Simulation summary

Crystal; Symmetry; Case; Method; Ionization potential [eV]
KAsOF4; P21/c; (1 1 -1) surface, F (out of 3 F) termination above 2 F (out of 3 F) and O, from the bulk band edges; HSE; 9.70
cesium mercury chloride Cs3HgCl5; Pnma; (0 0 1) surface, Cl termination above Cl and 2 Cs, from the bulk band edges; HSE; 7.68